MgScAu2 (P63/mmc) was studied in HSE, where its DOS within ~0.2 eV of E$_{F}$ equals 0.465 states/eV per atom.
HfNi$_{5}$ (Cmmm) ((100) in-plane biaxial strain of +3%) was studied in TASK (remark: doubtful: the average over energy may be far from the value at the Fermi level itself, and can even change the other way), where its DOS within ~0.2 eV of E$_{F}$ equals 0.932 states/eV per atom.
orthorhombic Ti$_{3}$Sn was studied in MS-PBEl, where its DOS within ~0.2 eV of E$_{F}$ equals 0.921 states/eV per atom.
Within GGA-PBEsol, CoNiTe$_{2}$O$_{2}$ (P4mm) ((001)-plane biaxial strain: +2.4%, cell clamped out of plane) is found to have a DOS within ~0.2 eV of E$_{F}$ of 0.699 states/eV per atom, a near-E$_{F}$ spin polarization of 2.00 %, a largest atomic spin magnetic moment of 0.540 μ_B and a half-trace of the in-plane stress tensor (compression negative) of 6.113 GPa.
Within LDA, YScInAl (P4mm) is found to have a DOS within ~0.2 eV of E$_{F}$ of 0.483 states/eV per atom and a Fermi-surface average of v$_{F}$ of 3.178 10⁵ m/s.
Ga$_{2}$AlAsBi$_{2}$ (P3m1) was studied in AM05, where its DOS within ~0.2 eV of E$_{F}$ equals 0.093 states/eV per atom.
Within HSE, CsCl-type AuMg ((001) in-plane biaxial strain of +1.5%) is found to have a DOS within ~0.2 eV of E$_{F}$ of 0.249 states/eV per atom and a Fermi-surface average of v$_{F}$ of 15.37 10⁵ m/s.
Within AM05, ZrPt$_{5}$Sb (P4/mmm) is found to have a DOS within ~0.2 eV of E$_{F}$ of 0.498 states/eV per atom.
Within r²SCAN, W$_{4}$AuSnC$_{2}$ (P$\bar{6}$m2) is found to have a DOS within ~0.2 eV of E$_{F}$ of 0.705 states/eV per atom.
HfNbSi$_{2}$As$_{2}$ (P4mm) was studied in HSE, where its DOS within ~0.2 eV of E$_{F}$ equals 0.197 states/eV per atom.
Within r²SCAN+SOC, In4NPAs2 (P3m1) (+3% biaxial strain in the (10-10) plane, other dimensions held) is found to have a DOS within ~0.2 eV of E$_{F}$ of 0.089 states/eV per atom, an elastic strain energy of 20.51 meV per atom and a half-trace of the in-plane stress tensor (compression negative) of 4.184 GPa.
Within HSE, AgCuZn2 (I-4m2) is found to have a DOS within ~0.2 eV of E$_{F}$ of 0.208 states/eV per atom and a Fermi-surface average of v$_{F}$ of 13.68 10⁵ m/s.
Within HSE, ZrHf$_{2}$W (P4/mmm) is found to have a DOS within ~0.2 eV of E$_{F}$ of 1.147 states/eV per atom and a Fermi-surface average of v$_{F}$ of 4.129 10⁵ m/s.
nickel monosilicide (NiSi) (Pmmn) was studied in HSE, where its DOS within ~0.2 eV of E$_{F}$ equals 0.193 states/eV per atom and its Fermi-surface average of v$_{F}$ equals 8.044 10⁵ m/s.
ordered PtSe$_{1.5}$Te$_{0.5}$ (P3m1) (uniaxial strain ∥ [1$\bar{1}$00]: -2%) was studied in rVV10, where its DOS within ~0.2 eV of E$_{F}$ equals 0.315 states/eV per atom, its elastic strain energy equals 2.944 meV per atom and its σ (uniaxial, tension positive) equals -2.037 GPa.
Within HSEsol, Sc$_{3}$ZnAl$_{2}$ (P4/mmm) ((110)-plane biaxial strain: +3%, cell clamped out of plane) is found to have a DOS within ~0.2 eV of E$_{F}$ of 0.417 states/eV per atom, an elastic strain energy of 21.37 meV per atom and a half-trace of the in-plane stress tensor (compression negative) of 5.721 GPa.
Mg$_{3}$TaRh$_{4}$ (R$\bar{3}$m) was studied in r²SCAN, where its DOS within ~0.2 eV of E$_{F}$ equals 0.277 states/eV per atom.
Co2NiAl3 (C2/m) was studied in GGA-PBEsol, where its DOS within ~0.2 eV of E$_{F}$ equals 0.460 states/eV per atom.
Within OFR2, LiRh$_{2}$Al (Fm$\bar{3}$m) (lattice parameters set to MnRh$_{2}$Al values) is found to have a DOS within ~0.2 eV of E$_{F}$ of 0.713 states/eV per atom and a Fermi-surface average of v$_{F}$ of 5.370 10⁵ m/s.
TiRuSi (P$\bar{6}$2m) (lattice parameters set to TiCoSi values) was studied in M11-L, where its DOS within ~0.2 eV of E$_{F}$ equals 0.480 states/eV per atom.
Within WC, HfNbAl$_{4}$ (F$\bar{4}$3m) is found to have a DOS within ~0.2 eV of E$_{F}$ of 0.406 states/eV per atom.
NbCo$_{3}$Al$_{2}$ (P4/mmm) (at 20 gigapascals) was studied in v2-sregTM, where its DOS within ~0.2 eV of E$_{F}$ equals 0.440 states/eV per atom.
Ba5In (P4/mmm) (+2.4% biaxial strain in the (100) plane) was studied in AM05, where its DOS within ~0.2 eV of E$_{F}$ equals 1.485 states/eV per atom.
europium dicarbide (EuC$_{2}$) (I4/mmm) ((001)-plane biaxial strain: +3%, cell clamped out of plane) was studied in r²SCAN (remark: doubtful: the average over energy may be far from the value at the Fermi level itself, and can even change the other way), where its DOS within ~0.2 eV of E$_{F}$ equals 1.681 states/eV per atom, its Fermi-surface average of v$_{F}$ equals 0.676 10⁵ m/s and its near-E$_{F}$ spin polarization equals 94.29 %.
Within rev-vdW-DF2, V$_{5}$Pd (Cmmm) (at 1.5 gigapascals) is found to have a DOS within ~0.2 eV of E$_{F}$ of 0.918 states/eV per atom.
V$_{4}$Pt (R$\bar{3}$m) was studied in r²SCAN+SOC, where its DOS within ~0.2 eV of E$_{F}$ equals 0.925 states/eV per atom.
Ti$_{3}$S$_{2}$Se$_{4}$ (P3m1) ((0001) in-plane biaxial strain of +0.5%) was studied in rVV10, where its DOS within ~0.2 eV of E$_{F}$ equals 0.289 states/eV per atom, its elastic strain energy equals 0.430 meV per atom and its half-trace of the in-plane stress tensor (compression negative) equals 0.628 GPa.
TiMoC (Cm) was studied in HSE, where its DOS within ~0.2 eV of E$_{F}$ equals 0.306 states/eV per atom.
RuPdSi$_{2}$ (Fm$\bar{3}$m) (lattice parameters set to RuPdGa$_{2}$ values) was studied in HISS, where its DOS within ~0.2 eV of E$_{F}$ equals 0.667 states/eV per atom and its Fermi-surface average of v$_{F}$ equals 5.052 10⁵ m/s.
In5N2P2As (R3m) (+2.4% biaxial strain in the (0001) plane, other dimensions held) was studied in r²SCAN, where its DOS within ~0.2 eV of E$_{F}$ equals 0.073 states/eV per atom, its elastic strain energy equals 13.20 meV per atom and its half-trace of the in-plane stress tensor (compression negative) equals 3.798 GPa.
Nb$_{2}$Au$_{3}$ (Immm) was studied in r²SCAN, where its DOS within ~0.2 eV of E$_{F}$ equals 0.653 states/eV per atom.
Within r²SCAN+SOC, Ta$_{2}$WSiC$_{4}$ (P3m1) ((0001) in-plane biaxial strain of +1.6%) is found to have a DOS within ~0.2 eV of E$_{F}$ of 0.486 states/eV per atom, an elastic strain energy of 6.647 meV per atom and a half-trace of the in-plane stress tensor (compression negative) of 5.022 GPa.